DFT results

At the LAK ΔSCF on r2SCAN geometries level, a Zn atom (neighbours O at 2.01, 2.03, 2.06, 2.15 and 2.38 Å; nearest metal Zn at 2.98 Å) in amorphous Ga-Zn-O with Ga:Zn = 5:1 (undefected host, quenched structure no. 6) (remark: not checked against measurements; a learned potential made the glass) shows a core-electron binding energy shift ΔCEBE of Zn 2p from the Zn mean in the defect-free film of 0.05 eV.